- amorphous 2:1:3 indium-gallium-zinc oxide, In atom (neighbours O at 2.09, 2.13, 2.22, 2.26 and 2.33 Å; H at 1.92 Å; nearest metal Zn at 2.92 Å; 1.92 Å from the defect) at interstitial H (charge -1; as H on metal; nearest metals In at 1.9 Å, In at 2.0 Å, In at 3.0 Å, Zn at 3.5 Å and Zn at 3.6 Å): r²SCAN (remark: not checked against measurements; a learned potential made the glass; usually not the lowest form at this charge; includes a lasting rearrangement of the glass; without the cell's charged background, about 0.2 eV higher per unit of positive charge; with the core hole its sign may differ) initial-state In 1s binding-energy shift (relative to its element's mean in the defect-free film) -0.01 eV, initial-state In 1s binding-energy shift (relative to the same atom without the defect) 0.07 eV
- amorphous indium-gallium oxide (2:1 In:Ga), In atom (bonded to 7 O; 3.99 Å from the defect) at interstitial H (charge -1; as H on metal; nearest metals In at 1.8 Å, In at 1.8 Å, Ga at 3.0 Å, Ga at 3.1 Å and In at 3.3 Å): r²SCAN (remark: not checked against measurements; a learned potential made the glass; usually not the lowest form at this charge; without the cell's charged background, about 0.2 eV higher per unit of positive charge; with the core hole its sign may differ) initial-state In 1s binding-energy shift (relative to its element's mean in the defect-free film) 0.04 eV, initial-state In 1s binding-energy shift (relative to the same atom without the defect) 0.07 eV
- amorphous In-Ga-Zn oxide (In:Ga:Zn = 3:1:1), In atom (neighbours O at 2.05, 2.09, 2.15 and 2.18 Å; H at 1.81 Å; nearest metal Zn at 3.08 Å; 1.81 Å from the defect) at interstitial H (charge -1; as H on metal; nearest metals In at 1.8 Å, In at 1.9 Å, In at 3.1 Å, In at 3.3 Å and Ga at 3.4 Å): r²SCAN (remark: not checked against measurements; a learned potential made the glass; usually not the lowest form at this charge; without the cell's charged background, about 0.2 eV higher per unit of positive charge; with the core hole its sign may differ) initial-state In 1s binding-energy shift (relative to its element's mean in the defect-free film) -0.15 eV, initial-state In 1s binding-energy shift (relative to the same atom without the defect) -0.09 eV
- amorphous indium-zinc oxide (5:1 In:Zn), In atom (bonded to 5 O; to 6 O without the defect; 2.64 Å from the defect) at an O vacancy (charge +2; the missing O was bonded to 3 In; nearest metals In at 2.5 Å, In at 2.6 Å, In at 2.6 Å, In at 3.4 Å and In at 3.4 Å): r²SCAN (remark: not checked against measurements; a learned potential made the glass; without the cell's charged background, about 0.2 eV higher per unit of positive charge; with the core hole its sign may differ) initial-state In 1s binding-energy shift (relative to its element's mean in the defect-free film) 0.60 eV, initial-state In 1s binding-energy shift (relative to the same atom without the defect) 0.47 eV
- amorphous 10:1:1 indium-gallium-zinc oxide, In atom (neighbours O at 2.13, 2.15, 2.18, 2.36 and 2.41 Å; H at 1.84 Å; nearest metal In at 3.00 Å; 1.84 Å from the defect) at an O vacancy holding one H (charge -1; as H on metal; the missing O was bonded to 3 In; nearest metals In at 1.8 Å, In at 2.2 Å, In at 2.2 Å, In at 2.9 Å and In at 3.6 Å): r²SCAN (remark: not checked against measurements; a learned potential made the glass; it may ionize in a larger cell; metals trap two of the electrons, and in HSE06 such forms are almost never as stable as charge +1; without the cell's charged background, about 0.2 eV higher per unit of positive charge; with the core hole its sign may differ) initial-state In 1s binding-energy shift (relative to its element's mean in the defect-free film) 0.29 eV, initial-state In 1s binding-energy shift (relative to the same atom without the defect) 0.01 eV
- amorphous indium-zinc oxide (1:5 In:Zn), In atom (bonded to 5 O; 3.60 Å from the defect) at an O vacancy holding one H (charge +1; as H on metal; the missing O was bonded to 4 Zn; nearest metals Zn at 1.9 Å, Zn at 2.0 Å, Zn at 2.1 Å, Zn at 2.1 Å and Zn at 3.5 Å): r²SCAN (remark: not checked against measurements; a learned potential made the glass; without the cell's charged background, about 0.2 eV higher per unit of positive charge; with the core hole its sign may differ) initial-state In 1s binding-energy shift (relative to its element's mean in the defect-free film) -0.07 eV, initial-state In 1s binding-energy shift (relative to the same atom without the defect) 0.01 eV
- amorphous 1:3:2 indium-gallium-zinc oxide, In atom (bonded to 5 O; to 6 O without the defect; 2.25 Å from the defect) at an O vacancy (charge +2; the missing O was bonded to 1 In and 2 Ga; nearest metals In at 2.2 Å, Ga at 2.4 Å, Ga at 2.8 Å, Ga at 2.9 Å and Zn at 3.0 Å): r²SCAN (remark: not checked against measurements; a learned potential made the glass; without the cell's charged background, about 0.2 eV higher per unit of positive charge; with the core hole its sign may differ) initial-state In 1s binding-energy shift (relative to its element's mean in the defect-free film) 0.34 eV, initial-state In 1s binding-energy shift (relative to the same atom without the defect) 0.30 eV
- amorphous indium-gallium oxide (3:1 In:Ga), In atom (with a share of the trapped electrons; neighbours O at 2.18, 2.22, 2.24 and 2.26 Å; nearest metal In at 2.94 Å; 1.61 Å from the defect) at an O vacancy (charge 0; the missing O was bonded to 3 In; nearest metals In at 1.6 Å, In at 1.8 Å, In at 2.3 Å, Ga at 3.6 Å and In at 3.8 Å): r²SCAN (remark: not checked against measurements; a learned potential made the glass; with the core hole its sign may differ) initial-state In 1s binding-energy shift (relative to its element's mean in the defect-free film) 0.44 eV, initial-state In 1s binding-energy shift (relative to the same atom without the defect) 0.58 eV
- amorphous In-Ga-Zn oxide (In:Ga:Zn = 1:3:6), In atom (with a share of the trapped electrons; neighbours O at 2.06, 2.13 and 2.15 Å; nearest metal In at 2.84 Å; 3.14 Å from the defect) at interstitial H (charge -1; as a hydroxyl; nearest metals Zn at 2.5 Å, Zn at 2.6 Å, In at 2.7 Å, In at 2.8 Å and In at 3.1 Å): r²SCAN (remark: not checked against measurements; a learned potential made the glass; metals trap two of the electrons, and in HSE06 such forms are almost never as stable as charge +1; without the cell's charged background, about 0.2 eV higher per unit of positive charge; with the core hole its sign may differ) initial-state In 1s binding-energy shift (relative to its element's mean in the defect-free film) 0.31 eV, initial-state In 1s binding-energy shift (relative to the same atom without the defect) 0.58 eV
- amorphous indium-gallium oxide (1:2 In:Ga), In atom (bonded to 6 O; to 7 O without the defect; 2.28 Å from the defect) at an O vacancy (charge +2; the missing O was bonded to 3 In and 1 Ga; nearest metals Ga at 2.3 Å, In at 2.3 Å, In at 2.4 Å, In at 2.7 Å and Ga at 2.9 Å): r²SCAN (remark: not checked against measurements; a learned potential made the glass; without the cell's charged background, about 0.2 eV higher per unit of positive charge; with the core hole its sign may differ) initial-state In 1s binding-energy shift (relative to its element's mean in the defect-free film) 0.03 eV, initial-state In 1s binding-energy shift (relative to the same atom without the defect) 0.05 eV
- amorphous In$_{2}$O$_{3}$, In atom (bonded to 4 O; 3.65 Å from the defect) at an O vacancy with one H 2.6 Å away (charge -1; as H on metal; the missing O was bonded to 4 In; the metals nearest to the vacant site are In at 1.8 Å, In at 2.1 Å, In at 2.3 Å, In at 3.0 Å and In at 3.9 Å): r²SCAN (remark: not checked against measurements; a learned potential made the glass; it may ionize in a larger cell; metals trap two of the electrons, and in HSE06 such forms are almost never as stable as charge +1; without the cell's charged background, about 0.2 eV higher per unit of positive charge; with the core hole its sign may differ) initial-state In 1s binding-energy shift (relative to its element's mean in the defect-free film) 0.29 eV, initial-state In 1s binding-energy shift (relative to the same atom without the defect) -0.05 eV
- amorphous InGaZnO$_{4}$, In atom (with a share of the trapped electrons; neighbours O at 2.12, 2.13, 2.21 and 2.27 Å; nearest metal In at 2.83 Å; 1.78 Å from the defect) at an O vacancy with one H 3.5 Å away (charge -1; as H on metal; the missing O was bonded to 3 In and 1 Ga; the metals nearest to the vacant site are In at 1.6 Å, In at 1.8 Å, In at 2.2 Å, Zn at 3.5 Å and Ga at 3.6 Å): r²SCAN (remark: not checked against measurements; a learned potential made the glass; metals trap two of the electrons, and in HSE06 such forms are almost never as stable as charge +1; without the cell's charged background, about 0.2 eV higher per unit of positive charge; with the core hole its sign may differ) initial-state In 1s binding-energy shift (relative to its element's mean in the defect-free film) 0.43 eV, initial-state In 1s binding-energy shift (relative to the same atom without the defect) 0.34 eV
- amorphous indium-zinc oxide (1:3 In:Zn), In atom (bonded to 5 O; to 6 O without the defect; 2.69 Å from the defect) at an O vacancy holding two H (charge 0; as two H on metals; the missing O was bonded to 3 In and 1 Zn; nearest metals In at 1.7 Å, Zn at 2.3 Å, In at 2.4 Å, In at 2.7 Å and In at 3.6 Å): r²SCAN (remark: not checked against measurements; a learned potential made the glass; with the core hole its sign may differ) initial-state In 1s binding-energy shift (relative to its element's mean in the defect-free film) 0.04 eV, initial-state In 1s binding-energy shift (relative to the same atom without the defect) 0.05 eV
- amorphous 1:1:2 indium-gallium-zinc oxide, In atom (bonded to 5 O; 2.70 Å from the defect) at interstitial H (charge +1; as a hydroxyl; nearest metals Ga at 2.5 Å, Zn at 2.6 Å, Ga at 2.7 Å, In at 2.7 Å and In at 2.8 Å): r²SCAN (remark: not checked against measurements; a learned potential made the glass; includes a lasting rearrangement of the glass; without the cell's charged background, about 0.2 eV higher per unit of positive charge; with the core hole its sign may differ) initial-state In 1s binding-energy shift (relative to its element's mean in the defect-free film) 0.16 eV, initial-state In 1s binding-energy shift (relative to the same atom without the defect) 0.25 eV
- amorphous 2:1:2 indium-gallium-zinc oxide, In atom (with a share of the trapped electrons; neighbours O at 2.20, 2.21, 2.28, 2.36 and 2.38 Å; nearest metal In at 2.85 Å; 2.12 Å from the defect) at an O vacancy holding one H (charge -1; as H on metal; the missing O was bonded to 2 In and 2 Zn; nearest metals In at 2.0 Å, Zn at 2.0 Å, In at 2.1 Å, Zn at 2.3 Å and Ga at 3.4 Å): r²SCAN (remark: not checked against measurements; a learned potential made the glass; it may ionize in a larger cell; metals trap two of the electrons, and in HSE06 such forms are almost never as stable as charge +1; without the cell's charged background, about 0.2 eV higher per unit of positive charge; with the core hole its sign may differ) initial-state In 1s binding-energy shift (relative to its element's mean in the defect-free film) 0.30 eV, initial-state In 1s binding-energy shift (relative to the same atom without the defect) 0.29 eV
- amorphous indium-zinc oxide (1:2 In:Zn), In atom (neighbours O at 2.08, 2.10, 2.12, 2.14 and 2.35 Å; nearest metal Zn at 3.00 Å; 2.36 Å from the defect) at an O vacancy (charge +2; the missing O was bonded to 2 In and 2 Zn; nearest metals In at 2.4 Å, Zn at 2.5 Å, Zn at 2.7 Å, In at 2.8 Å and Zn at 2.9 Å): r²SCAN (remark: not checked against measurements; a learned potential made the glass; includes a lasting rearrangement of the glass; without the cell's charged background, about 0.2 eV higher per unit of positive charge; with the core hole its sign may differ) initial-state In 1s binding-energy shift (relative to its element's mean in the defect-free film) 0.40 eV, initial-state In 1s binding-energy shift (relative to the same atom without the defect) 0.66 eV
- amorphous 2:3:1 indium-gallium-zinc oxide, In atom (bonded to 6 O; 3.09 Å from the defect) at interstitial H (charge -1; as H on metal; nearest metals In at 1.9 Å, In at 2.0 Å, Ga at 2.7 Å, In at 3.1 Å and Zn at 3.2 Å): r²SCAN (remark: not checked against measurements; a learned potential made the glass; usually not the lowest form at this charge; includes a lasting rearrangement of the glass; without the cell's charged background, about 0.2 eV higher per unit of positive charge; with the core hole its sign may differ) initial-state In 1s binding-energy shift (relative to its element's mean in the defect-free film) -0.28 eV, initial-state In 1s binding-energy shift (relative to the same atom without the defect) -0.95 eV
- amorphous 3:2:1 indium-gallium-zinc oxide, In atom (with a share of the trapped electrons; neighbours O at 2.07, 2.17, 2.20 and 2.27 Å; nearest metal In at 2.79 Å; 2.82 Å from the defect) at interstitial H (charge -1; as a hydroxyl; nearest metals Ga at 2.4 Å, In at 2.8 Å, In at 3.0 Å, In at 3.2 Å and Ga at 3.2 Å): r²SCAN (remark: not checked against measurements; a learned potential made the glass; it may ionize in a larger cell; metals trap two of the electrons, and in HSE06 such forms are almost never as stable as charge +1; includes a lasting rearrangement of the glass; without the cell's charged background, about 0.2 eV higher per unit of positive charge; with the core hole its sign may differ) initial-state In 1s binding-energy shift (relative to its element's mean in the defect-free film) 0.12 eV, initial-state In 1s binding-energy shift (relative to the same atom without the defect) -0.28 eV
- amorphous In-Ga-Zn oxide (In:Ga:Zn = 4:1:1), In atom (bonded to 5 O; to 6 O without the defect; 2.54 Å from the defect) at an O vacancy (charge +2; the missing O was bonded to 3 In; nearest metals In at 2.3 Å, In at 2.5 Å, In at 2.8 Å, In at 3.0 Å and In at 3.1 Å): r²SCAN (remark: not checked against measurements; a learned potential made the glass; without the cell's charged background, about 0.2 eV higher per unit of positive charge; with the core hole its sign may differ) initial-state In 1s binding-energy shift (relative to its element's mean in the defect-free film) -0.10 eV, initial-state In 1s binding-energy shift (relative to the same atom without the defect) 0.48 eV
- amorphous In-Zn oxide (In:Zn = 2:1), In atom (with a share of the trapped electrons; neighbours O at 2.19, 2.20, 2.21 and 2.21 Å; nearest metal Zn at 2.62 Å; 3.95 Å from the defect) at interstitial H (charge -1; as a hydroxyl; nearest metals Zn at 2.5 Å, In at 2.6 Å, In at 2.6 Å, Zn at 2.7 Å and In at 2.9 Å): r²SCAN (remark: not checked against measurements; a learned potential made the glass; it may ionize in a larger cell; metals trap two of the electrons, and in HSE06 such forms are almost never as stable as charge +1; includes a lasting rearrangement of the glass; without the cell's charged background, about 0.2 eV higher per unit of positive charge; with the core hole its sign may differ) initial-state In 1s binding-energy shift (relative to its element's mean in the defect-free film) 0.12 eV, initial-state In 1s binding-energy shift (relative to the same atom without the defect) 0.10 eV
- amorphous In-Ga-Zn oxide (In:Ga:Zn = 1:2:1), In atom (bonded to 5 O and 1 H; to 6 O without the defect; 1.98 Å from the defect) at an O vacancy holding one H (charge -1; as H on metal; the missing O was bonded to 2 In, 1 Ga and 1 Zn; nearest metals Zn at 1.9 Å, In at 2.3 Å, In at 2.3 Å, Ga at 2.5 Å and In at 3.4 Å): r²SCAN (remark: not checked against measurements; a learned potential made the glass; it may ionize in a larger cell; metals trap two of the electrons, and in HSE06 such forms are almost never as stable as charge +1; without the cell's charged background, about 0.2 eV higher per unit of positive charge; with the core hole its sign may differ) initial-state In 1s binding-energy shift (relative to its element's mean in the defect-free film) -0.19 eV, initial-state In 1s binding-energy shift (relative to the same atom without the defect) 0.09 eV
- amorphous indium-gallium oxide (1:1 In:Ga), In atom (bonded to 6 O; 3.54 Å from the defect) at an O vacancy holding two H (charge +2; as one H on metal and a hydroxyl; the missing O was bonded to 2 In and 1 Ga; nearest metals Ga at 1.8 Å, In at 2.3 Å, In at 2.9 Å, In at 3.7 Å and Ga at 3.7 Å): r²SCAN (remark: not checked against measurements; a learned potential made the glass; without the cell's charged background, about 0.2 eV higher per unit of positive charge; with the core hole its sign may differ) initial-state In 1s binding-energy shift (relative to its element's mean in the defect-free film) 0.24 eV, initial-state In 1s binding-energy shift (relative to the same atom without the defect) 0.03 eV
- amorphous 2:1:1 indium-gallium-zinc oxide, In atom (bonded to 5 O; 3.45 Å from the defect) at an O vacancy holding two H (charge 0; as two H on metals; the missing O was bonded to 3 In; nearest metals In at 1.9 Å, In at 2.1 Å, In at 2.3 Å, In at 3.1 Å and Ga at 3.4 Å): r²SCAN (remark: not checked against measurements; a learned potential made the glass; with the core hole its sign may differ) initial-state In 1s binding-energy shift (relative to its element's mean in the defect-free film) -0.22 eV, initial-state In 1s binding-energy shift (relative to the same atom without the defect) 0.21 eV
- amorphous indium-zinc oxide (1:1 In:Zn), In atom (with a share of the trapped electrons; neighbours O at 2.13, 2.14, 2.15 and 2.45 Å; nearest metal Zn at 2.76 Å; 1.9 Å from the defect) at an O vacancy (charge 0; the missing O was bonded to 1 In and 2 Zn; nearest metals Zn at 1.4 Å, Zn at 1.7 Å, In at 1.9 Å, Zn at 3.4 Å and Zn at 3.5 Å): r²SCAN (remark: not checked against measurements; a learned potential made the glass; with the core hole its sign may differ) initial-state In 1s binding-energy shift (relative to its element's mean in the defect-free film) 0.55 eV, initial-state In 1s binding-energy shift (relative to the same atom without the defect) 0.57 eV